First-principles data

ruthenium gallium antimonide (Ru3Ga2Sb2) in C2/m by PBE -> density of states N(E) averaged over approximately E_F ± 0.2 eV 0.633 states/eV per atom
ordered CrW0.5Mo0.5N2 in Pmm2, -0.75% biaxial strain in the (001) plane by r²SCAN -> density of states N(E) averaged over approximately E_F ± 0.2 eV 0.439 states/eV per atom, spin polarization near the Fermi level 66.59 %, highest spin moment of any atom 2.190 μB